## B1-phase AlN with B occupying 4.17% and La occupying 4.17% of cation sites, unstressed, disorder represented by a single Al44B2La2N48 quasirandom cell
DFT (r2SCAN) results
remark: not checked against measurements
a-axis lattice constant: 4.133 Å

## zinc blende GaN co-doped with 4.17% Be and 4.17% Hf on the cation sites, unstressed, disorder represented by a single Ga44Be2Hf2N48 quasirandom cell
DFT (r2SCAN) results
remark: not checked against measurements
a-axis lattice constant: 4.499 Å

## zinc blende ZnO co-doped with 25% Na and 25% Sc on the cation sites, unstressed, disorder represented by a single Zn24Na12Sc12O48 quasirandom cell
DFT-LDA results
remark: not checked against measurements
a-axis lattice constant: 4.657 Å

## AlN in the flat-layer P6_3/mmc-type hexagonal structure (planarity imposed), with Be on 4.17% and Zr on 4.17% of cation sites, unstressed, disorder represented by a single Al44Be2Zr2N48 quasirandom cell
r²SCAN+rVV10 results
remark: not checked against measurements
a-axis lattice constant: 3.296 Å
c lattice parameter: 4.184 Å

## yttrium-doped Hf0.75Zr0.25O2 in the polar Pca2_1 phase, Y on 12.5% of cation sites with compensating V_O on 3.12% of O sites, unstressed, disorder represented by a single Hf21Zr7Y4O62 quasirandom cell
DFT (r2SCAN) results
a-axis lattice constant: 5.268 Å
b lattice parameter: 5.079 Å
c lattice parameter: 5.130 Å

## cation–anion codoped Pca2₁ ZrO2 (V on 3.12% of cation sites, N on 1.56% of anion sites), unstressed, disorder represented by a single Zr31VO63N quasirandom cell
r²SCAN+rVV10 results
remark: not checked against measurements
a-axis lattice constant: 5.279 Å
b lattice parameter: 5.052 Å
c lattice parameter: 5.078 Å

## rutile TiO2 with 1 C for Ti in 16 formula units, stress-free, space group Cm, the ideal rutile cell's axes a ≤ b
r²SCAN+rVV10 results
remark: not checked against measurements
a-axis lattice constant: 4.588 Å
b-axis lattice constant: 4.608 Å
unit cell parameter c: 2.947 Å
formula unit volume V_fu: 31.15 Å3
maximum deviation from 90° of the angles between lattice vectors: 0.4 deg

## layered hexagonal (held flat) GaN with Be on 16.7% of the cation sites and Ti on 16.7% of the cation sites, stress-free, one quasi-random Ga32Be8Ti8N48 cell
DFT (PBEsol) results
remark: not checked against measurements
a-axis lattice constant: 3.257 Å
c lattice parameter: 4.639 Å

## polar orthorhombic (Pca2_1) Hf0.5Zr0.5O2, Al on 3.12% of cation sites, Gd on 3.12% of cation sites, compensating O vacancies on 1.56% of O sites, unstressed, disorder represented by a single Hf15Zr15AlGdO63 quasirandom cell
hybrid DFT (HSE06) results
remark: not checked against measurements
a-axis lattice constant: 5.269 Å
b lattice parameter: 5.057 Å
c lattice parameter: 5.091 Å

## C-substituted o-Hf0.5Zr0.5O2 (Pca2₁, polar) with C on 3.12% of anion sites and compensating vacancies on 3.12% of O sites, unstressed, disorder represented by a single Hf16Zr16C2O60 quasirandom cell
DFT (r2SCAN) results
remark: not checked against measurements
a-axis lattice constant: 5.241 Å
b lattice parameter: 5.076 Å
c lattice parameter: 5.100 Å

## zinc blende AlN co-doped with 25% Be and 25% Hf on the cation sites, unstressed, disorder represented by a single Al24Be12Hf12N48 quasirandom cell
DFT-LDA results
remark: not checked against measurements
a-axis lattice constant: 4.390 Å

## GaN in the flat-layer P6_3/mmc-type hexagonal structure (planarity imposed), 16.7% of cation sites occupied by In, epitaxial constraint: wurtzite-phase (0001), biaxial strain +1%, single quasirandom configuration, Ga40In8N48
DFT (PBEsol) results
remark: not checked against measurements
a-axis lattice constant: 3.273 Å
c lattice parameter: 5.083 Å

## layered hexagonal (held flat) GaN with Li on 4.17% of the cation sites and P on 4.17% of the cation sites, stress-free, one quasi-random Ga44Li2P2N48 cell
DFT (r2SCAN) results
remark: not checked against measurements
a-axis lattice constant: 3.274 Å
c lattice parameter: 4.819 Å

## AlN in the flat-layer P6_3/mmc-type hexagonal structure (planarity imposed), with Mg on 16.7% and Ti on 16.7% of cation sites, epitaxial constraint: wurtzite-phase (0001), biaxial strain +2%, single quasirandom configuration, Al32Mg8Ti8N48
DFT (r2SCAN) results
remark: not checked against measurements
a-axis lattice constant: 3.253 Å
c lattice parameter: 4.330 Å

## zinc blende GaN with Mg on 16.7% of the cation sites and Ta on 8.33% of the cation sites, stress-free, one quasi-random Ga36Mg8Ta4N48 cell
DFT-LDA results
remark: not checked against measurements
a-axis lattice constant: 4.521 Å

## scandium-doped Hf0.5Zr0.5O2 in the polar Pca2_1 phase, Sc on 12.5% of cation sites with compensating V_O on 3.12% of O sites, (111) film, ε_xx = ε_yy = +2%, single SQS cell (Hf14Zr14Sc4O62)
DFT-LDA results
remark: not checked against measurements; the polar phase is strongly distorted
a-axis lattice constant: 5.170 Å
b lattice parameter: 5.043 Å
c lattice parameter: 5.055 Å